1. amorphous Ru36Si54O10, melt-quenched, atoms at rest: LDA + Kubo-Greenwood on PBEsol geometries (remark: the same calculation in r2SCAN missed its lab check on glasses; the true value may be far higher, owing to localization; glasses richer in Si come out far too low; its elements have begun to separate, so it may depend on the cell's size; a learned potential made the glass) residual resistivity ρ0 567 micro-ohm cm